With HSE03, we obtain for a 2D form of MgNiClBr$_3$ a valence band maximum below the vacuum level of 7.35 eV.